Calculated properties

Formula; Space group; Case; Functional; Seebeck coefficient with 10¹⁹ holes per cm³ at 600 K by AMSET [μV/K]; Peak power factor with holes at 600 K by AMSET [μW/(cm K²)]; Peak power factor with holes at 600 K by AMSET along the best axis [μW/(cm K²)]; Ratio of the best axis's peak power factor with holes at 600 K by AMSET to the worst axis's at that doping; Peak figure of merit with holes at 600 K for an assumed lattice
BaAgCuSiTe4; I-4; temperature: 600, bands: hse06, carriers: holes, doping: 19; AMSET without the carriers' screening of phonons (r²SCAN's bands fitted to HSE06's, with spin-orbit coupling); 348; 5.8; 6.5; 1.4; 0.29